Calculated properties

Compound, Space group, System, Method, Result
Co2InTi, No. 194, -, r2SCAN meta-GGA, crystallographic density Dx 7.95 g cm⁻³; E_hull (compound itself excluded from the hull) 107 meV per atom; cohesive energy Ec 4.29 eV/atom; DOS at EF 0.60 per eV per atom
LiTa5Tm, No. 99, -, r2SCAN meta-GGA, crystallographic density Dx 12.92 g cm⁻³; E_hull (compound itself excluded from the hull) 140 meV per atom; DOS at EF 1.10 per eV per atom
AlHfMn8Ti6, No. 221, (310) slab, r2SCAN meta-GGA, surface formation energy 1.8 J/m^2
Cu4MgO3, No. 46, -, r2SCAN meta-GGA, crystallographic density Dx 6.17 g cm⁻³; cohesive energy Ec 4.24 eV/atom